BaNiRuAs2 in I-4m2 by r²SCAN => bulk modulus B_0 73 GPa